compound & space group & functional & formation energy [eV/atom] \\
\hline
La₂ScFeO₆ & P6̄m2, no. 187 & PBEsol & -2.64 \\
KScS₂ & P6₃/mmc, no. 194 & SevenNet-l3i5 (machine-learned potential) & -1.78 \\
CaV₂O₄ & Fd3̄m, no. 227 & r2SCAN & -2.79 \\
SrK₆F₈ & R3̄, no. 148 & r2SCAN & -3.09 \\
Co₂Al₂Si & P3̄m1, no. 164 & MACE-MPA-0 (machine-learned potential) & -0.54 \\
ZrNi₂Sb & Fm3̄m, no. 225 & LDA & -0.49 \\
Co₂NiCuAl₄ & Pmm2, no. 25 & HSE06 & -0.44 \\
Mg2Hg3S4Se & I-4m2 & AM05 & -0.67 \\